Computed values

## beta-osmium tetraphosphide
HSE results
calculated largest energy gap near the Fermi level: 2.068 eV
calculated gap between the highest occupied and lowest unoccupied levels: 2.068 eV
measured: band gap 0.6 eV (h, triclinic, powder, 450 to 500 K, thermal gap, twice the resistivity activation energy, resistivity vs temperature)